When double perovskite Ba2MnMoO6 is calculated with PET-OMat-S (machine-learned potential), the GH is 60.34 GPa, the Hill-averaged Young's modulus is 154.5 GPa, the elastic stiffness constant C11 is 178.5 GPa, the elastic stiffness constant C12 is 86.13 GPa, the elastic stiffness constant C44 is 72.17 GPa and the ν (Hill average) is 0.280.

We ran SevenNet-0 (machine-learned potential) on orthorhombic AlFeMn14 (Amm2, #38) and found that its GH is 44.30 GPa, its Hill-averaged Young's modulus is 124.8 GPa, its ν (Hill average) is 0.409, its polycrystalline longitudinal elastic wave velocity vl is 5.983 km/s, its transverse sound velocity vt of the polycrystalline aggregate is 2.348 km/s and its θD from the mean sound velocity is 356.2 K.

When rhombohedral CdS2Te2Zn3 (R3m, #160) is calculated with PET-MAD-S 1.6 (machine-learned potential), the GH is 22.65 GPa, the Hill-averaged Young's modulus is 59.54 GPa, the elastic stiffness constant C11 is 85.47 GPa, the elastic stiffness constant C12 is 34.73 GPa, the elastic stiffness constant C13 is 33.35 GPa and the elastic stiffness constant C33 is 110.4 GPa.

When monoclinic CoFe2Pd8 (C2/m, #12) is calculated with EAM (force field), the GH is 56.45 GPa, the Hill-averaged Young's modulus is 154.6 GPa, the ν (Hill average) is 0.369, the polycrystalline longitudinal elastic wave velocity vl is 4.954 km/s, the transverse sound velocity vt of the polycrystalline aggregate is 2.257 km/s and the θD from the mean sound velocity is 314.9 K.

We ran SevenNet-0+D3(BJ) (machine-learned potential) on tetragonal Ba5Bi2OSe (P4/mmm, #123) (at the lattice parameters of Ba5Bi2OTe) and found that its GH is 13.29 GPa, its Hill-averaged Young's modulus is 34.51 GPa, its elastic stiffness constant C11 is 50.21 GPa, its elastic stiffness constant C12 is 20.99 GPa, its elastic stiffness constant C13 is 17.86 GPa and its elastic stiffness constant C33 is 43.45 GPa.

When Cs2NbVS4 (P-6m2) is calculated with DFT (LDA), the GH is 51.36 GPa, the Hill-averaged Young's modulus is 127.7 GPa, the elastic stiffness constant C11 is 144.6 GPa, the elastic stiffness constant C12 is 54.95 GPa, the elastic stiffness constant C13 is 38.88 GPa and the elastic stiffness constant C33 is 193.3 GPa.

We ran PET-OMat-S (machine-learned potential) on VIr4Fe3 (I4/mmm) (remark: not the ground state; doubtful: it relaxed to a cell whose proportions differ from the given one's by over 8%) and found that its GH is 130.6 GPa, its Hill-averaged Young's modulus is 306.4 GPa, its elastic stiffness constant C11 is 265.2 GPa, its elastic stiffness constant C12 is 73.01 GPa, its elastic stiffness constant C13 is 111.5 GPa and its elastic stiffness constant C33 is 290.7 GPa.

When trigonal Al5InPSb5 (P3m1, #156) is calculated with PET-OMat-S (machine-learned potential), the GH is 26.25 GPa, the Hill-averaged Young's modulus is 66.80 GPa, the elastic stiffness constant C11 is 86.39 GPa, the elastic stiffness constant C12 is 30.94 GPa, the elastic stiffness constant C13 is 26.56 GPa and the elastic stiffness constant C33 is 100.0 GPa.

When hexagonal Gd3In3Pt2 (P-62m, #189) is calculated with SevenNet-0 (machine-learned potential), the GH is 19.79 GPa, the Hill-averaged Young's modulus is 54.60 GPa, the elastic stiffness constant C11 is 108.0 GPa, the elastic stiffness constant C12 is 74.71 GPa, the elastic stiffness constant C13 is 60.68 GPa and the elastic stiffness constant C33 is 85.43 GPa.

We ran SevenNet-0 (machine-learned potential) on tetragonal Au5Hf3 (P4/mmm, #123) and found that its GH is 15.74 GPa, its Hill-averaged Young's modulus is 45.65 GPa, its elastic stiffness constant C11 is 166.4 GPa, its elastic stiffness constant C12 is 151.1 GPa, its elastic stiffness constant C13 is 143.6 GPa and its elastic stiffness constant C33 is 166.4 GPa.

We ran PET-MAD-S 1.6 (machine-learned potential) on orthorhombic Al5AuMoW (Pmm2, #25) and found that its GH is 88.00 GPa, its Hill-averaged Young's modulus is 220.8 GPa, its ν (Hill average) is 0.255, its polycrystalline longitudinal elastic wave velocity vl is 5.646 km/s, its transverse sound velocity vt of the polycrystalline aggregate is 3.238 km/s and its θD from the mean sound velocity is 433.0 K.

When C6H8Ga2O4 (P-1) is calculated with rVV10, the GH is 10.17 GPa, the Hill-averaged Young's modulus is 27.23 GPa and the ν (Hill average) is 0.339.